DFT results

Crystal  Symmetry  Case  Theory  Remark  Formation energy [eV]
trigonal In<sub>2</sub>Al<sub>4</sub>P<sub>5</sub>Sb  P3m1, trigonal  neutral point defect V<sub>Al</sub> (site 1 of 4), pure-element reservoirs, 36-atom supercell  PET-OMat-S (machine-learned potential)  -  1.62
tetragonal Y<sub>4</sub>AgZn  P4/mmm, tetragonal  neutral point defect Y<sub>Zn</sub>, pure-element reservoirs, 24-atom supercell  SOGGA  doubtful: it includes the strain energy of another functional's geometry  1.45
AgPd2AuO4  P2/m  neutral O vacancy (4-fold site), 24-atom cell, from the pure elements  hybrid DFT (HSE06)  doubtful: it includes the strain energy of another functional's geometry  1.86
tetragonal WMo<sub>2</sub>Al  P4<sub>2</sub>/mmc, tetragonal  neutral point defect V<sub>Mo</sub>, pure-element reservoirs, 32-atom supercell  hybrid DFT (HSE06)  doubtful: it includes the strain energy of another functional's geometry  4.10
triclinic In<sub>7</sub>P<sub>4</sub>Sb<sub>3</sub>  P1, triclinic  neutral point defect Sb<sub>P</sub> (site 4 of 4), pure-element reservoirs, 28-atom supercell  PET-MAD-S 1.6 (machine-learned potential)  -  0.37
trigonal Hf<sub>3</sub>VC<sub>2</sub>As<sub>2</sub>  P3m1, trigonal  neutral point defect H<sub>i</sub>, pure-element reservoirs, 32-atom supercell  PET-MAD-S 1.6 (machine-learned potential)  -  0.70
triclinic Pb<sub>3</sub>CdSn<sub>2</sub>S<sub>6</sub>  P-1, triclinic  neutral point defect V<sub>S</sub> (next to 4 Pb and 2 Sn), pure-element reservoirs, 36-atom supercell  DFT (PBEsol)  -  1.94
hexagonal Ga<sub>4</sub>Se<sub>3</sub>S  P-6m2, hexagonal  neutral point defect V<sub>Se</sub> (site 3 of 3), pure-element reservoirs, 48-atom supercell  r2SCAN+D3(BJ)-ATM  -  3.10
YPd5Ga  P4/mmm  neutral Y vacancy, 28-atom cell, from the pure elements  optPBE-vdW  -  5.36
orthorhombic Zr<sub>2</sub>Br<sub>5</sub>Cl  Amm2, orthorhombic  neutral point defect V<sub>Zr</sub>, pure-element reservoirs, 32-atom supercell  DFT (r2SCAN)  doubtful: it includes the strain energy of another functional's geometry  1.83
triclinic Ga<sub>4</sub>Al<sub>2</sub>PAs<sub>5</sub>  P1, triclinic  neutral point defect H<sub>i</sub>, pure-element reservoirs, 24-atom supercell  hybrid DFT (HSE06)  doubtful: it includes the strain energy of another functional's geometry  2.04
tetragonal Hf<sub>3</sub>ZrRh<sub>2</sub>  P4/mmm, tetragonal  neutral point defect V<sub>Hf</sub> (13-fold site), pure-element reservoirs, 24-atom supercell  PET-OMat-S (machine-learned potential)  -  2.21
tetragonal Sc<sub>2</sub>FeAg  P4/mmm, tetragonal  neutral point defect Ag<sub>Sc</sub>, pure-element reservoirs, 32-atom supercell  DFT (PBEsol)  -  1.12
triclinic In<sub>3</sub>Ga<sub>3</sub>P<sub>4</sub>Sb<sub>2</sub>  P1, triclinic  neutral point defect Sb<sub>Ga</sub> (next to 1 In, 1 P and 2 Sb), pure-element reservoirs, 36-atom supercell  DFT (LDA)  doubtful: it includes the strain energy of another functional's geometry  1.10
tetragonal Hf<sub>2</sub>ZrAl  P4/mmm, tetragonal  neutral point defect Hf<sub>Zr</sub>, pure-element reservoirs, 32-atom supercell  r2SCAN+SOC  doubtful: it includes the strain energy of another functional's geometry  0.08
tetragonal ScCo<sub>4</sub>Al<sub>3</sub>  P4/mmm, tetragonal  neutral point defect V<sub>Al</sub> (site 3 of 3), pure-element reservoirs, 32-atom supercell  MS1  doubtful: it includes the strain energy of another functional's geometry  3.80